formula; space group; case; functional; remark; computed smallest direct gap [eV]
BiSbSeTe2; C2/m; (100)-plane biaxial strain: +3%, cell clamped out of plane; hybrid DFT (HSE06); doubtful: the gap is so narrow that the bands may be crossed or inverted; 0.103
SrCd2As2; P-3m1; +2.4% biaxial strain in the (0001) plane, other dimensions held; HSE06@PBE; -; 0.636